- zinc-blende gallium monophosphide, substitutional Zn impurity at the Ga site complexed with a substitutional Mg impurity at the Ga site (Zn_Ga–Mg_Ga), charge -1, spin 1/2, about Cs symmetry, nucleus: Zn with 4 P at 2.34 to 2.40 Å, part of the defect, 2.36 Å from the atom with the most spin: PBEsol on HSE06 geometries (remark: probably depends on the cell's size; the isotropic part lacks core polarization) a_iso(⁶⁷Zn) -6.05 MHz, axial hyperfine parameter b(⁶⁷Zn) (where A∥ = a + 2b) 2.49 MHz
- InGaZnO4 (space group P2/m), Os on Ga's site, Ga and Zn ordered in rows, charge 0, spin 3/2, about Cs symmetry, nucleus: Zn with 4 O at 1.96 to 2.01 Å, 3.54 Å from the atom with the most spin, mean of 2 alike: r2SCAN on HSE06 geometries (remark: the isotropic part lacks core polarization) a_iso(⁶⁷Zn) 4.99 MHz, axial hyperfine parameter b(⁶⁷Zn) (where A∥ = a + 2b) 0.31 MHz